According to r²SCAN+rVV10, the reaction Ti-O + H2O → Ti-OH + H-O of one molecule with one Ti-O bond in vitreous TiSi2O6 (at one 1.81 Å bond picked as typical, with the attacked Ti bonded to 4 O, and the leaving O to 1 Si and 1 Ti at an angle of 155° to the bond) (remark: a learned potential made the glass; the attacked bond doesn't fully break) has a zero-point correction to E_TS, with the free gas and the empty glass as reference of -0.01 eV and a ZPVE contribution to the reaction energy ΔE_r (w.r.t. the gas-phase reactant and guest-free glass) of 0.09 eV.
At the r²SCAN+rVV10 level, the reaction O-Sn(NMe2)3* + OH → O-Sn(NMe2)2(OH)* + NMe2 (ligand's substitution by a radical; following O-H* + Sn(NMe2)4 → O-Sn(NMe2)3* + HNMe2; the grafted Sn is bonded to one O of the surface) on alpha-cristobalite SiO2 (101) surface, single silanol coverage 4.9 /nm² (1.63 nm² cell) (remark: the saddle may be that of another motion) shows a ΔE_ZPE of the TS with respect to the separated reactants of 0.08 eV.
According to r²SCAN+rVV10, the reaction Si-O + HF → Si-F + H-O of one molecule with one Si-O bond in vitreous Si4O5N2 (at one 1.61 Å bond picked as typical, with the attacked Si bonded to 2 O and 2 N, and the leaving O to 2 Si at an angle of 167° to the bond) (remark: a learned potential made the glass; other bonds change too; a higher saddle may lie on the way) has a zero-point correction to E_TS, with the free gas and the empty glass as reference of 0.04 eV.
At the r²SCAN+rVV10 level, the reaction NH3(g) → NH2* + H* (dissociative adsorption; NH2 goes to the Si adatom and H to the Si rest atom) at an adatom and the nearest rest atom (bare Si and bare Si) on clean Si(111)-2×2 with adatoms (1.54 nm² cell) shows a change in zero-point energy from the separated reactants to the transition state of -0.04 eV and a zero-point correction to the reaction energy (from the separated reactants to the product) of -0.01 eV.
At the r²SCAN+rVV10 level, the reaction Mg-O + H2O → Mg-OH + H-O of one molecule with one Mg-O bond in vitreous MgSiO3 (at one 3.04 Å bond picked as typical, with the attacked Mg bonded to 5 O, and the leaving O to 2 Si at angles of 77° and 149° to the bond) (remark: a learned potential made the glass; other bonds change too; the attacked bond doesn't fully break; counted from a lower form of the glass) shows a zero-point correction to E_TS, with the free gas and the empty glass as reference of 0.07 eV and a ZPVE contribution to the reaction energy ΔE_r (w.r.t. the gas-phase reactant and guest-free glass) of 0.10 eV.
At the r²SCAN+rVV10 level, the reaction C6H15O3Si* + H2 → Si(nPr)(OMe)3 + H* at a full inhibitor layer of trimethoxy(propyl)silane (bound by Si(nPr)(OMe)3 → SiC6H15O3* + ½ H2; 1.9 per nm²) on bare Ru(0001) slab (1.57 nm² cell) (remark: the reference surface relaxed to a lower form) shows a zero-point energy difference between the transition state and the separated reactants of 0.06 eV.
At the r²SCAN+rVV10 level, the reaction Si-Si + HF → Si-F + H-Si of one molecule with one Si-Si bond in amorphous H12Si108 (a-Si:H, 10 at.% H) (at one 2.43 Å bond picked for a low product, with the attacked Si bonded to 4 Si, and the leaving Si to 4 Si at angles of 62°, 91° and 119° to the bond) (remark: a learned potential made the glass; other bonds change too; some cells of the glass have a lower form; the highest of 2 saddles) shows a zero-point correction to E_TS, with the free gas and the empty glass as reference of -0.10 eV.
According to r²SCAN+rVV10, the reaction B-N + HF → B-F + H-N of one molecule with one B-N bond in sp²-bonded amorphous phase of BN (at one 1.48 Å bond picked for a low transition state, with the attacked B bonded to 3 N, and the leaving N to 3 B at angles of 102° and 143° to the bond) (remark: the glass is a bond-switching model; the highest of 2 saddles; the H passes by way of another atom) has a zero-point correction to E_TS, with the free gas and the empty glass as reference of 0.03 eV.
According to r²SCAN+rVV10, the reaction Si-C + H2 → Si-H + H-C of one molecule with one Si-C bond in organosilicate glass (SiCOH) with CH2 as a quarter of its bridges (modelled as Si32C16O48H32) (at one 1.86 Å bond picked for a low transition state, with the attacked Si bonded to 1 O and 3 C, and the leaving C to 2 H and 2 Si at angles of 99°, 107° and 132° to the bond) (remark: the glass is a bond-switching model; other bonds change too) has a zero-point correction to E_TS, with the free gas and the empty glass as reference of 0.12 eV.
According to r²SCAN+rVV10, the reaction Ti-O + H2 → Ti-H + H-O of one molecule with one Ti-O bond in vitreous TiO2 (at one 2.22 Å bond picked as typical, with the attacked Ti bonded to 6 O, and the leaving O to 4 Ti at angles of 101°, 109° and 141° to the bond) (remark: a learned potential made the glass; other bonds change too; reducing the cations instead may be far more favourable; includes a lasting rearrangement of the glass) has a zero-point correction to E_TS, with the free gas and the empty glass as reference of 0.14 eV and a ZPVE contribution to the reaction energy ΔE_r (w.r.t. the gas-phase reactant and guest-free glass) of 0.24 eV.
According to r²SCAN+rVV10, the reaction Zr-O + H2O → Zr-OH + H-O of one molecule with one Zr-O bond in vitreous Zr2Al2O7 (at one 2.06 Å bond picked as typical, with the attacked Zr bonded to 8 O, and the leaving O to 3 Zr at angles of 111° and 121° to the bond) (remark: a learned potential made the glass; other bonds change too; the highest of 2 saddles; rough, as the saddle's unstable mode wasn't resolved; the attacked bond doesn't fully break; a higher saddle may lie on the way) has a zero-point correction to E_TS, with the free gas and the empty glass as reference of 0.11 eV.
At the r²SCAN+rVV10 level, the reaction Si-CH3 + H2 → Si-H + CH4 of one molecule with one Si-CH3 bond in hydrogenated amorphous silicon carbonitride (SiCN:H) with 39% H (modelled as Si36N22C28H54) (at one 1.86 Å bond picked for a low transition state, with the attacked Si bonded to 3 N and 1 C, and the leaving C to 3 H and 1 Si at angles of 109°, 112° and 113° to the bond) (remark: the glass is a bond-switching model; other bonds change too) shows a zero-point correction to E_TS, with the free gas and the empty glass as reference of 0.14 eV.
According to r²SCAN+rVV10, the reaction Si-O + H2O → Si-OH + H-O of one molecule with one Si-O bond in amorphous Na2Si2O5 (at one 1.58 Å bond picked as typical, with the attacked Si bonded to 4 O, and the leaving O to 1 Si and 3 Na at angles of 92°, 108° and 132° to the bond) (remark: a learned potential made the glass; other bonds change too; the attacked bond doesn't fully break) has a zero-point correction to E_TS, with the free gas and the empty glass as reference of 0.00 eV and a ZPVE contribution to the reaction energy ΔE_r (w.r.t. the gas-phase reactant and guest-free glass) of 0.15 eV.
At the r²SCAN+rVV10 level, the reaction Si-OH + HF → Si-F + H2O of one molecule with one Si-OH bond in amorphous SiO2 with one OH group to six Si (modelled as Si36O75H6) (at one 1.61 Å bond picked as typical, with the attacked Si bonded to 4 O, and the leaving O to 1 H and 1 Si at an angle of 127° to the bond) (remark: the glass is a bond-switching model; the highest of 2 saddles) shows a zero-point correction to E_TS, with the free gas and the empty glass as reference of 0.03 eV.
According to r²SCAN+rVV10, the reaction P-O + H2O → P-OH + H-O of one molecule with one P-O bond in P-doped silica glass (PSG, atomic P/Si = 1/8, Si32P4O74 supercell) (at one 1.58 Å bond picked for a low transition state and for a low product, with the attacked P bonded to 4 O, and the leaving O to 1 P and 1 Si at an angle of 147° to the bond) (remark: the glass is a bond-switching model; the highest of 2 saddles; the H passes by way of another atom; a higher saddle may lie on the way) has a zero-point correction to E_TS, with the free gas and the empty glass as reference of 0.00 eV.
At the r²SCAN+rVV10 level, the reaction B-O + HCl → B-Cl + H-O of one molecule with one B-O bond in amorphous Si28B6P4O75 (BPSG, 3 B : 2 P : 14 Si) (at one 1.35 Å bond picked for a low product, with the attacked B bonded to 3 O, and the leaving O to 1 B and 1 Si at an angle of 134° to the bond) (remark: the glass is a bond-switching model; the attacked bond doesn't fully break) shows a zero-point correction to E_TS, with the free gas and the empty glass as reference of 0.08 eV and a ZPVE contribution to the reaction energy ΔE_r (w.r.t. the gas-phase reactant and guest-free glass) of 0.09 eV.
According to r²SCAN+rVV10, the reaction Si-N + NH3 → Si-NH2 + H-N of one molecule with one Si-N bond in amorphous Si28B24N54C8H10 cell representing SiBCN with 8 at.% H (at one 1.75 Å bond picked as typical, with the attacked Si bonded to 4 N, and the leaving N to 3 Si at angles of 99° and 125° to the bond) (remark: the glass is a bond-switching model; this glass's gap and easiest reactions may be those of defects; the attacked bond doesn't fully break) has a zero-point correction to E_TS, with the free gas and the empty glass as reference of 0.02 eV.
At the r²SCAN+rVV10 level, the reaction Si-CH3 + H2 → Si-H + CH4 of one molecule with one Si-CH3 bond in amorphous Si40C44H60 (SiC:H, [H] = 42 at.%) (at one 1.86 Å bond picked as typical, with the attacked Si bonded to 4 C, and the leaving C to 3 H and 1 Si at angles of 107°, 113° and 114° to the bond) (remark: the glass is a bond-switching model; other bonds change too) shows a zero-point correction to E_TS, with the free gas and the empty glass as reference of 0.12 eV.
According to r²SCAN+rVV10, the reaction Si-N + HF → Si-F + H-N of one molecule with one Si-N bond in vitreous Si3N4 (at one 1.66 Å bond picked for a low transition state, with the attacked Si bonded to 4 N, and the leaving N to 3 Si at angles of 113° and 121° to the bond) (remark: a learned potential made the glass; the attacked bond doesn't fully break) has a zero-point correction to E_TS, with the free gas and the empty glass as reference of -0.02 eV and a ZPVE contribution to the reaction energy ΔE_r (w.r.t. the gas-phase reactant and guest-free glass) of 0.13 eV.
At the r²SCAN+rVV10 level, the reaction Mg-O + H2O → Mg-OH + H-O of one molecule with one Mg-O bond in vitreous CaMgSi2O6 (at one 1.97 Å bond picked as typical, with the attacked Mg bonded to 6 O, and the leaving O to 1 Si, 1 Mg and 1 Ca at angles of 101° and 129° to the bond) (remark: a learned potential made the glass; other bonds change too; the attacked bond doesn't fully break) shows a zero-point correction to E_TS, with the free gas and the empty glass as reference of 0.08 eV and a ZPVE contribution to the reaction energy ΔE_r (w.r.t. the gas-phase reactant and guest-free glass) of 0.12 eV.
According to r²SCAN+rVV10, the reaction Si-O + HCl → Si-Cl + H-O of one molecule with one Si-O bond in organosilica glass (SiCOH) with Si:CH3 = 3:2 (model composition Si27C18O45H54) (at one 1.62 Å bond picked as typical, with the attacked Si bonded to 4 O, and the leaving O to 2 Si at an angle of 145° to the bond) (remark: the glass is a bond-switching model; rough, as the saddle's unstable mode wasn't resolved) has a zero-point correction to E_TS, with the free gas and the empty glass as reference of 0.12 eV.
At the r²SCAN+rVV10 level, the reaction Si-O + H2O → Si-OH + H-O of one molecule with one Si-O bond in vitreous HfSiO4 (at one 1.59 Å bond picked for a low transition state, with the attacked Si bonded to 4 O, and the leaving O to 1 Si and 1 Hf at an angle of 117° to the bond) (remark: a learned potential made the glass; other bonds change too; the attacked bond doesn't fully break) shows a zero-point correction to E_TS, with the free gas and the empty glass as reference of 0.10 eV and a ZPVE contribution to the reaction energy ΔE_r (w.r.t. the gas-phase reactant and guest-free glass) of 0.13 eV.
At the r²SCAN+rVV10 level, the reaction Si-O + NH3 → Si-NH2 + H-O of one molecule with one Si-O bond in amorphous Si2N2O (at one 1.63 Å bond picked for a low transition state, with the attacked Si bonded to 3 O and 1 N, and the leaving O to 2 Si at an angle of 122° to the bond) (remark: a learned potential made the glass; the attacked bond doesn't fully break) shows a zero-point correction to E_TS, with the free gas and the empty glass as reference of -0.01 eV and a ZPVE contribution to the reaction energy ΔE_r (w.r.t. the gas-phase reactant and guest-free glass) of 0.11 eV.
At the r²SCAN+rVV10 level, the reaction Cl(g) + H* → HCl(g) (abstraction by a radical) at a surface Si atom at a step's edge on Si(001)-(2×1):H with non-rebonded SB steps (4.73 nm² cell) (remark: other bonds change too) shows a ΔE_ZPE of the TS with respect to the separated reactants of -0.06 eV and a ZPE(separated products) − ZPE(separated reactants) of -0.03 eV.
According to r²SCAN+rVV10, the reaction Si-O + H2O → Si-OH + H-O of one molecule with one Si-O bond in vitreous Y2Si2O7 (at one 1.7 Å bond picked for a low product, with the attacked Si bonded to 4 O, and the leaving O to 2 Si and 1 Y at angles of 128° and 139° to the bond) (remark: a learned potential made the glass; other bonds change too; the highest of 3 saddles; the H passes by way of another atom; rough, as the saddle's unstable mode wasn't resolved) has a zero-point correction to E_TS, with the free gas and the empty glass as reference of 0.07 eV.
According to r²SCAN+rVV10, the reaction Si-N + H2 → Si-H + H-N of one molecule with one Si-N bond in amorphous SiOCN with 11% H (modelled as Si40O40N18C10H14) (at one 1.77 Å bond picked as typical, with the attacked Si bonded to 1 O, 2 N and 1 C, and the leaving N to 3 Si at angles of 107° and 122° to the bond) (remark: the glass is a bond-switching model; the attacked bond doesn't fully break) has a zero-point correction to E_TS, with the free gas and the empty glass as reference of 0.15 eV and a ZPVE contribution to the reaction energy ΔE_r (w.r.t. the gas-phase reactant and guest-free glass) of 0.30 eV.
At the r²SCAN+rVV10 level, the reaction Si-O + H2O → Si-OH + H-O of one molecule with one Si-O bond in borosilicate glass with an atomic ratio B:Si = 4:15 (modeled as Si30B8O72) (at one 1.63 Å bond picked as typical, with the attacked Si bonded to 4 O, and the leaving O to 2 Si at an angle of 124° to the bond) (remark: the glass is a bond-switching model; a higher saddle may lie on the way) shows a zero-point correction to E_TS, with the free gas and the empty glass as reference of 0.02 eV.
At the r²SCAN+rVV10 level, the reaction O-H* + Si2Cl6 → O-Si(SiCl3)Cl2* + HCl (first ligand exchange; SiCl3 = trichlorosilyl) on hydroxylated α-Al2O3(0001), with 15.3 bridging OH per nm² (1.37 nm² cell) shows a ΔE_ZPE of the TS with respect to the separated reactants of -0.01 eV.
According to r²SCAN+rVV10, the reaction Zr-O + NH3 → Zr-NH2 + H-O of one molecule with one Zr-O bond in vitreous ZrO2 (at one 2.03 Å bond picked for a low transition state, with the attacked Zr bonded to 7 O, and the leaving O to 3 Zr at angles of 106° and 110° to the bond) (remark: a learned potential made the glass; other bonds change too; the attacked bond doesn't fully break) has a zero-point correction to E_TS, with the free gas and the empty glass as reference of 0.00 eV and a ZPVE contribution to the reaction energy ΔE_r (w.r.t. the gas-phase reactant and guest-free glass) of 0.13 eV.
At the r²SCAN+rVV10 level, the reaction Si-C + H2O → Si-OH + H-C of one molecule with one Si-C bond in amorphous hydrogenated silicon carbonitride (a-SiCN:H) containing 21 at.% hydrogen (Si46N32C26H28 model) (at one 1.92 Å bond picked for a low transition state, with the attacked Si bonded to 1 H, 1 N and 2 C, and the leaving C to 1 H and 3 Si at angles of 97°, 112° and 133° to the bond) (remark: the glass is a bond-switching model; other bonds change too; this glass's gap and easiest reactions may be those of defects) shows a zero-point correction to E_TS, with the free gas and the empty glass as reference of 0.09 eV.
At the r²SCAN+rVV10 level, the reaction H2O(g) → OH* + H* (dissociative adsorption) at the two atoms of one dimer (bare Ge and bare Ge) on clean Si(001)-2×1 (2.36 nm² cell) shows a ΔE_ZPE of the TS with respect to the separated reactants of -0.06 eV and a ZPE contribution to the overall reaction energy, from the separated reactants to the product of 0.00 eV.
At the r²SCAN+rVV10 level, the reaction Si-N + H2 → Si-H + H-N of one molecule with one Si-N bond in silicon-rich a-SiN:H ([H] = 13 at.%, cell composition Si52N56H16) (at one 1.71 Å bond picked as typical, with the attacked Si bonded to 4 N, and the leaving N to 3 Si at angles of 105° and 117° to the bond) (remark: the glass is a bond-switching model; other bonds change too; the attacked bond doesn't fully break) shows a zero-point correction to E_TS, with the free gas and the empty glass as reference of 0.14 eV.